Simulation summary

covellite CuS / rVV10 (remark: the same as without the splitting, since it is a metal in rVV10) / highest Γ phonon frequency (with NAC) 414 cm^-1
mcconnellite (CuCrO2) / r²SCAN+D3 (remark: with HSE06's ε∞) / highest Γ phonon frequency (with NAC) 779 cm^-1